First-principles data

SnGeTe2 [Cm], (010) surface, 6.4 Å film by PET-OMat-S (machine-learned potential) → surface energy 0.33 J/m²
AlB2-type yttrium diboride (11-20) [P6/mmm, No. 191], 6.5-Å-thick slab by PBE (remark: doubtful: it includes the strain energy of another functional's geometry) → surface energy 2.06 J/m²
Ba2PtH6 [Cmce], (110) surface, 5.4 Å film by PBEsol → surface energy 0.55 J/m²
In3 P2 Sb1 (100) [Imm2, No. 44], 8.6-Å-thick slab by r²SCAN+D3(BJ) (remark: doubtful: it includes the strain energy of another functional's geometry) → surface energy 0.69 J/m²
TaNb [Cmmm], (010) surface, 13.9 Å film by SevenNet-0 (machine-learned potential) → surface energy 2.35 J/m²
rutile-type calcium bromide (001), 4.4-Å-thick slab by PBE → surface energy 0.17 J/m²
Cr1 Sb2 Ti1 (10-10) [P-3m1, No. 164], 14.0-Å-thick slab by PET-OMat-S (machine-learned potential) → surface energy 0.93 J/m²
Al4 Ni3 (001) [C2/m, No. 12], 18.6-Å-thick slab by RPBE (remark: doubtful: it includes the strain energy of another functional's geometry) → surface energy 2.02 J/m²
Ba1 Cd1 F1 Sb1 (100) [P4/nmm, No. 129], 9.3-Å-thick slab by PBE → surface energy 0.46 J/m²
Hf1 N1 Ti1 (100) [Cmmm, No. 65], 13.9-Å-thick slab by PBEsol → surface energy 2.31 J/m²
As1 Ga3 P2 (100) [I-4m2, No. 119], 7.8-Å-thick slab by SevenNet-l3i5 (machine-learned potential) → surface energy 0.65 J/m²
t-hafnium oxide (100), 5.3-Å-thick slab by PBEsol → surface energy 1.90 J/m²